H-passivated Si(100)-2×1 (one H on every dimer atom) after H-to-Br exchange at an areal density of 0.8 nm⁻², recoil ejection of SiBr from the surface, T = 0 K, supercell area 1.18 nm², outward normal recoil of the whole SiBr species, with its Si atom 2.08 Å deeper than the topmost atom and 3 Si–Si bonds to the surface | r2SCAN | mean silicon-silicon bond length to the surface before the kick: 2.37 angstrom | Si-Br bond distance internal to the group, pre-kick: 2.25 angstrom | sum of Bader charges over the group's atoms prior to recoil: -0.22 e